Calculated properties

Task: estimate the r2SCAN result for an O atom (bonded to 1 In and 2 Ga; to 2 In and 2 Ga without the defect; 1.54 Å from the defect) at an O vacancy (charge +2; the missing O was bonded to 1 In and 2 Ga; nearest metals Ga at 1.9 Å, Ga at 2.1 Å, In at 2.1 Å, In at 3.3 Å and Ga at 3.5 Å) in amorphous In-Ga-Zn oxide (In:Ga:Zn = 3:2:1) (remark: such values missed their lab check; a learned potential made the glass; includes a lasting rearrangement of the glass).
Answer: NQCC C_Q for ¹⁷O 4.80 MHz and electric-field-gradient (EFG) asymmetry η 0.78

Q: What does r2SCAN give for an O atom (bonded to 3 Ga at 1.82 to 1.93 Å) (the highest in coupling of 3 such) in amorphous Ga2O3 (defect-free, quenched sample 5) (remark: such values missed their lab check; a learned potential made the glass)?
A: The NQCC C_Q for ¹⁷O is 6.17 MHz and the electric-field-gradient (EFG) asymmetry η is 0.33.

Q: What does HSE06 on r2SCAN geometries give for an O atom (bonded to 1 Ga and 3 Zn at 1.89 to 2.18 Å) in amorphous multicomponent oxide with In, Ga and Zn cations in a mole ratio of 2:1:3 (defect-free, melt-quenched sample 5) (remark: such values missed their lab check; a learned potential made the glass; the sign means little, as η is near 1)?
A: The NQCC C_Q for ¹⁷O is -1.16 MHz.

Q: What does LAK on r2SCAN geometries give for an O atom (bonded to 3 Ga; 3.05 Å from the defect) at an O vacancy (charge 0; the missing O was bonded to 3 Ga; nearest metals Ga at 1.6 Å, Ga at 1.7 Å, Ga at 2.3 Å, Ga at 3.2 Å and Ga at 3.3 Å) in amorphous gallium-zinc oxide (5:1 Ga:Zn) (remark: such values missed their lab check; a learned potential made the glass; includes a lasting rearrangement of the glass)?
A: The NQCC C_Q for ¹⁷O is 5.75 MHz.

Q: What does LAK on r2SCAN geometries give for an O atom (bonded to 4 In; 3.61 Å from the defect) at an O vacancy (charge 0; the missing O was bonded to 3 In and 1 Ga; nearest metals In at 1.7 Å, In at 2.0 Å, Ga at 2.4 Å, In at 2.7 Å and In at 3.6 Å) in amorphous indium-gallium oxide (3:1 In:Ga) (remark: such values missed their lab check; a learned potential made the glass)?
A: The NQCC C_Q for ¹⁷O is 1.04 MHz.

Task: estimate the HSE06 on r2SCAN geometries result for an O atom (bonded to 2 In, 1 Ga and 1 Zn; to 1 In, 1 Ga and 1 Zn without the defect; 3.91 Å from the defect) at an O vacancy holding one H (charge -1; as H on metal; the missing O was bonded to 2 In and 1 Zn; nearest metals In at 1.8 Å, In at 1.9 Å, Zn at 2.2 Å, Ga at 3.3 Å and Zn at 3.5 Å) in amorphous InGaZnO<sub>4</sub> generated with a cooling rate of 3 K/ps (remark: such values missed their lab check; a learned potential made the glass; it may ionize in a larger cell; metals trap two of the electrons, and in HSE06 such forms are almost never as stable as charge +1).
Answer: NQCC C_Q for ¹⁷O 2.72 MHz

Task: estimate the HSE06 on r2SCAN geometries result for an O atom (bonded to 2 Ga and 1 Zn at 1.79 to 2.01 Å) in amorphous gallium-zinc oxide (1:1 Ga:Zn) (defect-free, melt-quenched sample 5) (remark: such values missed their lab check; a learned potential made the glass).
Answer: NQCC C_Q for ¹⁷O 4.75 MHz

Task: estimate the r2SCAN result for an O atom (bonded to 1 In, 1 Ga and 1 Zn at 1.84 to 2.12 Å) in amorphous In-Ga-Zn oxide (In:Ga:Zn = 3:1:1) (defect-free, quenched sample 8) (remark: such values missed their lab check; a learned potential made the glass).
Answer: NQCC C_Q for ¹⁷O -3.26 MHz and electric-field-gradient (EFG) asymmetry η 0.72

Q: What does LAK on r2SCAN geometries give for an O atom (bonded to 1 In and 3 Zn; 3.07 Å from the defect) at an O vacancy holding two H (charge +2; as one H on metal and a hydroxyl; the missing O was bonded to 2 In and 2 Zn; nearest metals Zn at 1.9 Å, Zn at 1.9 Å, In at 2.6 Å, In at 2.9 Å and Zn at 3.3 Å) in amorphous In-Zn oxide (In:Zn = 1:5) (remark: such values missed their lab check; a learned potential made the glass)?
A: The NQCC C_Q for ¹⁷O is 2.11 MHz.

Q: What does r2SCAN give for an O atom (bonded to 3 In and 1 Zn; 4.00 Å from the defect) at an O vacancy holding two H (charge +2; as one H on metal and a hydroxyl; the missing O was bonded to 1 In and 3 Zn; nearest metals Zn at 1.9 Å, Zn at 2.0 Å, In at 2.2 Å, Zn at 2.2 Å and Zn at 2.8 Å) in amorphous indium-zinc oxide (1:2 In:Zn) (remark: such values missed their lab check; a learned potential made the glass)?
A: The NQCC C_Q for ¹⁷O is 2.87 MHz and the electric-field-gradient (EFG) asymmetry η is 0.41.

Q: What does HSE06 on r2SCAN geometries give for an O atom (bonded to 2 In and 2 Ga at 1.94 to 2.23 Å) in amorphous In-Ga oxide (In:Ga = 1:2) (defect-free, quenched sample 4) (remark: such values missed their lab check; a learned potential made the glass)?
A: The NQCC C_Q for ¹⁷O is -2.96 MHz.

Task: estimate the LAK on r2SCAN geometries result for an O atom (bonded to 1 In and 2 Ga; 3.77 Å from the defect) at interstitial H (charge -1; as a hydroxyl; nearest metals Ga at 2.2 Å, Ga at 2.4 Å, In at 2.7 Å, In at 3.0 Å and Ga at 3.2 Å) in amorphous indium-gallium oxide (1:5 In:Ga) (remark: such values missed their lab check; a learned potential made the glass; metals trap two of the electrons, and in HSE06 such forms are almost never as stable as charge +1; includes a lasting rearrangement of the glass; the sign means little, as η is near 1).
Answer: NQCC C_Q for ¹⁷O 4.13 MHz